Calculated properties

Formula; Symmetry; Case; Theory; Remark; Result
BAs (boron monoarsenide); F-43m; shear displacement of 1/2[1-10] across the (110) slip plane; LDA on r²SCAN geometries; not checked against measurements; γ_usf with in-plane atomic positions held fixed and relaxation along the plane normal 4294 mJ/m²
CuAl2 (copper dialuminide); I4/mcm; shear displacement of 1/2[1-11] across the (121) slip plane, between atomic planes 1.17 Å apart; PBEsol on r²SCAN geometries; not checked against measurements; unstable stacking fault energy γ_usf with in-plane relaxation also allowed 874 mJ/m²